Computed values

When bulk MgO (Fm-3m) is measured, the band gap is 7.8 eV (direct). When the (110) face of MgO [Fm-3m] (8.8 Å film) is calculated with HSE06@PBE, the calculated smallest direct gap is 3.748 eV. We ran PBE on the (001) face of YB$_{12}$ [Fm-3m] (3.7 Å film) and found that its density of states within about 0.2 eV of the Fermi level is 0.367 states/eV per atom. We ran r2SCAN on Al on the Si site (site 2 of 4) in TiSi$_{4}$C$_{5}$ [R3m] (1 in 16) and found that its lattice constant a is 3.122 Å, its lattice constant c is 38.95 Å, its mean distance from the doped site to its 4 nearest neighbours is 1.994 Å and its change in volume per atom is 0.856 %. We ran PBEsol on the (110) face of Ga$_{3}$AsSb$_{2}$ [Cmc2$_{1}$] (12.4 Å film) and found that its surface energy is 0.50 J/m2. Experiment gives TiN (Fm-3m) a work function of 4.5 eV (approximate value). When the (110) face of rock-salt TiN (7.5 Å film) is calculated with LDA, the work function is 3.42 eV. Experiment gives the (110) surface of InSb (F-43m) an electron affinity of 4.59 eV (single crystal, (110) face, photoelectric threshold minus gap). When the (110) surface of zinc-blende InSb [F-43m] (4.6 Å film) is calculated with WC, the electron affinity is 3.57 eV. We ran LDA on a sheet of FeCoP2S6 [C2] (1 layer) and found that its magnetic moment is 0.52 μB/atom. We ran PBE on Si on the Ga site in AuGa [Pnma] (25% Si) (remark: doubtful: the k-mesh, or the interpolation on it, may be too coarse) and found that its lattice constant a is 6.475 Å, its lattice constant b is 3.556 Å and its lattice constant c is 6.376 Å. When ordered NiGe$_{0.5}$Si$_{0.5}$ [Pmn2$_{1}$] is calculated with LDA (remark: doubtful: it includes the strain energy of another functional's geometry), the formation energy is -0.41 eV/atom. We ran PW91 on the (11-20) surface of MoIr [P-6m2] (6.9 Å film) (remark: doubtful: it includes the strain energy of another functional's geometry) and found that its surface energy is 3.21 J/m2. When TiMoP$_{2}$ [Imm2] is calculated with PBEsol, the density of states within about 0.4 eV of the Fermi level is 0.293 states/eV per atom. When a neutral Zn monovacancy (site 1 of 2) in ordered Cd$_{0.5}$Zn$_{0.5}$O [P3m1] (32-atom cell) is calculated with PBEsol (remark: doubtful: the moment doesn't fit the electron count, so bands are partly filled on this k-mesh), the net spin moment of the cell is 1.502 μB and the largest spin moment on one atom is 0.301 μB. We ran Tersoff (force field) on ordered Si$_{0.75}$Ge$_{0.25}$ [P-4m2] and found that its energy of mixing from Ge and Si in the Fd-3m structure is 5.782 meV/atom. We ran PBEsol on Al on the Ge site in phenacite-type Ge$_{3}$N$_{4}$ (1 in 12) (remark: doubtful: it includes the strain energy of another functional's geometry) and found that its substitution energy is -1.01 eV. Experimentally, FeNi3 (Pm-3m) has a C44 of 124 GPa (298 K) and an ordered moment of 2.99 μB (Cu3Au type, for Fe, ordered state). Experimentally, FeNi3 (phase not stated) has a Debye temperature of 400 K (calorimetric, approximate value, specific heat). We ran PBEsol on awaruite (FeNi$_{3}$) and found that its elastic constant C44 is 154.2 GPa, its largest spin moment on one atom is 2.825 μB, its Poisson's ratio (Hill average) is 0.287, its longitudinal speed of sound in a polycrystal is 6.462 km/s, its transverse speed of sound in a polycrystal is 3.531 km/s and its elastic Debye temperature is 533.6 K. We ran r2SCAN+D4 on a nanosheet of PbFCl-type CaHBr (2 layers) and found that its ionization potential is 7.22 eV. We ran PBE on the (11-20) surface of Al5PAs3Sb [R3m] (8.1 Å film) (remark: doubtful: it includes the strain energy of another functional's geometry) and found that its surface energy is 0.62 J/m2. When a neutral Ti monovacancy (site 1 of 2) in ordered Hf$_{0.2}$Ti$_{0.8}$Se$_{2}$ [P-3m1] (45-atom cell) is calculated with optB88-vdW, the density of states within about 0.4 eV of the Fermi level is 0.409 states/eV per atom. When the (001) face of rock-salt PbSe [Fm-3m] (9.3 Å film) is calculated with PBE, the mean distance to the nearest neighbour is 3.007 Å, the distance between the film's outermost nuclei is 6.086 Å and the shortest distance between two atoms is 2.971 Å. We ran r2SCAN on the (100) face of Sc$_{5}$AlN$_{6}$ [C2/m] (13.2 Å film) and found that its surface energy is 1.23 J/m2. When Cl on the Br site in rock-salt NaBr [Fm-3m] (1 in 16) is calculated with PBE, the substitution energy is -0.34 eV. When the (110) surface of NaBi [P4/mmm] (12.0 Å film) is calculated with PBEsol, the surface energy is 0.36 J/m2. We ran PBE on Ba2SrPbO [P4/mmm] (under +3.6% of biaxial strain in the (001) plane) and found that its lattice constant a is 5.704 Å and its lattice constant c is 5.156 Å. When a neutral C interstitial in SnSi$_{2}$C$_{3}$ [I-4m2] (30-atom cell) is calculated with PBE+D3(BJ) (remark: doubtful: the moment doesn't fit the electron count, so bands are partly filled on this k-mesh), the net spin moment of the cell is 0.885 μB and the largest spin moment on one atom is 0.297 μB.